formula  space group  case  method  remark  result
Rh  Fm-3m  free-standing 0.96 nm diameter [110] nanowire, 14 atoms per repeat  RPBE on rescaled r²SCAN geometries  functionals differ widely on its moments  largest local magnetic moment on any atom 0.44 μ_B; lowest site magnetic moment (largest moment taken as positive) 0.09 μ_B; Σμ_i over all atoms in the 14-atom cell 4.68 μ_B
molybdenum (Mo)  Im-3m  free-standing [111] NW (diameter 0.86 nm), 10-atom repeat unit  DFT-r2SCAN  magnetic here, unlike the bulk, perhaps spuriously; functionals differ widely on its moments; another spin state competes  largest local magnetic moment on any atom 0.11 μ_B; lowest site magnetic moment (largest moment taken as positive) -0.01 μ_B; Σμ_i over all atoms in the 10-atom cell 0.60 μ_B